Calculations on PtCa₂O₄ (No. 65) with GGA-PBEsol yield a mean relative phonon linewidth at 300 K (BTE, PBEsol) of 1.2 %, a PBEsol lattice thermal conductivity along the least conductive direction at 300 K of 11.58 W/(m K), a lattice thermal conductivity anisotropy ratio (max/min) at 300 K in PBEsol of 3.4, a κ_L in the highest-conductivity direction (BTE, PBEsol, 300 K) of 39.18 W/(m K), a thermal-conductivity-weighted median phonon mean free path Λ_50 at 300 K (Boltzmann transport, PBEsol) of 50.6 nm and an average lattice thermal conductivity of the isotopically pure crystal at 300 K (BTE, PBEsol) of 21.44 W/(m K).
With GGA-PBEsol, we obtain for LaZnPO (P4/nmm) a mean relative phonon linewidth at 300 K (BTE, PBEsol) of 1.9 %, a PBEsol lattice thermal conductivity along the least conductive direction at 300 K of 3.72 W/(m K), a lattice thermal conductivity anisotropy ratio (max/min) at 300 K in PBEsol of 2.8, a κ_L in the highest-conductivity direction (BTE, PBEsol, 300 K) of 10.50 W/(m K), a thermal-conductivity-weighted median phonon mean free path Λ_50 at 300 K (Boltzmann transport, PBEsol) of 29.6 nm and an average lattice thermal conductivity of the isotopically pure crystal at 300 K (BTE, PBEsol) of 8.38 W/(m K).
With Boltzmann equation in PBEsol, we obtain for Zn₁₀Cs₂P₃Br₁₃ (No. 8) (temperature: 300) a mean relative phonon linewidth at 300 K (BTE, PBEsol) of 10.7 %.